First-principles data

- Ce6NiBr10 (P-1): r²SCAN+rVV10 nearest-neighbour Ce–Ni distance 2.76 Å, nearest-neighbour Ce–Br distance 2.92 Å
- monoclinic C12H10Cu2N4O8 (P21/c): r²SCAN+rVV10 nearest-neighbour C–H distance 1.08 Å, nearest-neighbour C–O distance 1.23 Å, nearest-neighbour C–N distance 1.32 Å, nearest-neighbour Cu–O distance 1.93 Å